1. Hf<sub>2</sub>Ta<sub>3</sub>Al<sub>6</sub> in Cmmm, No. 65: PET-OMAD-S (machine-learned potential) lowest zone-center optical phonon frequency (negative if imaginary) 51.98 cm-1
2. SrGa<sub>2</sub>P<sub>2</sub> in P6<sub>3</sub>/mmc, No. 194: r²SCAN0 V/N 22.1 Å^3/atom
3. Zr<sub>2</sub>Ti<sub>2</sub>Zn in Cmmm, No. 65, lattice fixed to that of Zr<sub>2</sub>Ti<sub>2</sub>Ag: DFT-r2SCAN theoretical energy gap 0.00 eV
4. NpN in P6<sub>3</sub>mc, No. 186: PET-OMat-S (machine-learned potential) formation energy -0.95 eV per atom; vs measured: NpN (Fm-3m): formation enthalpy = -305 kJ/mol (298.15 K, assessed value, from vaporisation data near 2000 K, vapour pressure measurements)
5. LaIr2Zn2 in I4/mmm, +5.4% shear strain between [100] and [001]: DFT-r2SCAN average distance from each atom to its closest neighbor 2.590 angstrom, min. Ir–1NN distance 2.475 angstrom, longest Ir bond length in the first coordination shell 2.504 angstrom
6. Ag2ZnSnS4 in I-42m, at 4.5 GPa: DFT-HSE06 theoretical direct gap E<sub>g</sub>,dir 1.534 eV
7. stannite Cu2HgGeS4 in I-42m, -3% biaxial strain in the (110) plane: MACE-MPA-0+D3(BJ) (machine-learned potential) E<sub>strained</sub> − E<sub>unstrained</sub> 12.22 meV/atom, avg. in-plane stress (+ = tension) -3.326 GPa
8. cubic TiAl<sub>3</sub>, -2% [110] uniaxial strain: DFT-PBEsol V/N 15.2 Å^3/atom
9. Ge<sub>2</sub>SeTe, 2D sheet, +1.5% equibiaxial in-plane strain: vdW-DF-cx (remark: doubtful) valence band maximum below the vacuum level 4.62 eV
10. ScI<sub>3</sub> in Cmcm, No. 63: r²SCAN+D3(BJ)+SOC V/N 37.5 Å^3/atom
11. MgB2GeO6 in R-3, +4.5% shear strain between [1-100] and [0001]: DFT (LDA) hole conductivity effective mass (directional harmonic mean) 1.540 m_e, E<sub>strained</sub> − E<sub>unstrained</sub> 4.347 meV/atom, shear component of the stress tensor 3.607 GPa
12. ScMn2B6 in Immm: SevenNet-l3i5 (machine-learned potential) Hill-averaged shear modulus G<sub>H</sub> 90.81 GPa, Hill-averaged Young's modulus 231.4 GPa, Poisson's ratio ν<sub>H</sub> in the Hill approximation 0.274, polycrystalline longitudinal sound velocity 7.870 km/s, aggregate shear-wave velocity V<sub>S</sub> 4.390 km/s, elastic Debye temperature θ<sub>D</sub> 710.2 K
13. FeSbO<sub>4</sub> in I4<sub>1</sub>/a, No. 88, P = 6 GPa: HSE12 highest spin moment of any atom 4.157 Bohr magnetons
14. Ag<sub>2</sub>YAsO<sub>4</sub> in P2/m, No. 10: DFT-r2SCAN V/N 13.7 Å^3/atom
15. KLi<sub>2</sub>Pb<sub>2</sub>Cl<sub>8</sub> in P-1, No. 2: PET-MAD-S 1.6 (machine-learned potential) V/N 29.8 Å^3/atom
16. Ta<sub>4</sub>Ni in Fmmm, No. 69: MACE-MPA-0 (machine-learned potential) formation energy -0.06 eV per atom
17. Co<sub>3</sub>Pd<sub>5</sub> in P4/mmm, No. 123, ε<sub>biax</sub> = +3% in the (001) plane: DFT (LDA) net magnetic moment μ 0.92 μ_B/atom
18. Si3C2Ge in C222: DFT-r2SCAN longest Ge bond length in the first coordination shell 2.263 angstrom
19. SbGaO<sub>3</sub> in Pnma, No. 62: LAK (remark: doubtful: it includes the strain energy of another functional's geometry) formation energy -1.60 eV per atom
20. Ir<sub>3</sub>Si in I4/mcm, No. 140: DFT-r2SCAN V/N 13.8 Å^3/atom
21. NaAc<sub>2</sub>FeS<sub>6</sub> in Fm-3m, No. 225: PBEsol+SOC D(E) averaged from about 0.2 eV below to about 0.2 eV above E<sub>F</sub> 0.686 states/eV per atom, highest spin moment of any atom 1.991 Bohr magnetons, largest absolute orbital contribution to an atom's magnetic moment 0.040 Bohr magnetons
22. In<sub>2</sub>Ga<sub>2</sub>PSb<sub>3</sub> in P-4m2, No. 115: N12 formation energy -0.10 eV per atom
23. In<sub>7</sub>Te<sub>10</sub> in R32, No. 155, (0001) in-plane biaxial strain of +1.5%, no out-of-plane cell relaxation: r²SCANh theoretical energy gap 1.84 eV
24. Cs2FeBrF6 in I4/mmm, spins alternating (101) planes: DFT-r2SCAN highest spin moment of any atom 4.222 Bohr magnetons, E − E<sub>FM</sub> (reference started ferromagnetic) -129.4 meV per Fe atom
25. MgGeSe3 in Pnma: DFT-r2SCAN formation energy -0.50 eV per atom
26. Fe2Co3PtNi2 in Pmm2: MACE-MPA-0 (machine-learned potential) lowest zone-center optical phonon frequency (negative if imaginary) 105.4 cm-1
27. C5H13N3O3 in P-1, +2% biaxial strain in the (001) plane, other dimensions held: HSE06+D3(BJ) (remark: doubtful: a control may not isolate what it is meant to, or may not be quite as described) electron effective mass 6.16 m_e
28. VAsO<sub>5</sub> in P4/nmm, No. 129, lattice fixed to that of VPO<sub>5</sub>: rev-vdW-DF2 absorption edge at α = 10 μm⁻¹ 2.768 eV, spectral reflectance at 589 nm 22.11 %, real part of the complex refractive index at 589 nm 2.772, 589 nm extinction coefficient 0.082, real part of the complex refractive index at 193 nm 1.914, 193 nm extinction coefficient 1.283
29. Ti2CoN2 in I4/mmm, on the lattice of Hf2CoN2: DFT-PBEsol theoretical energy gap 0.00 eV
30. LuHfNO<sub>2</sub> in Imma, No. 74, P = 2.5 GPa: DFT-PBEsol V/N 12.4 Å^3/atom
31. PtNi<sub>9</sub> in P-6m2, No. 187, without spin polarization: BEEF-vdW (remark: doubtful: it includes the strain energy of another functional's geometry) E − E(FM start) 70.02 meV per Ni atom
32. Ti<sub>4</sub>SnSe<sub>6</sub>Te<sub>4</sub> in P3m1, No. 156: rev-vdW-DF2 V/N 24.6 Å^3/atom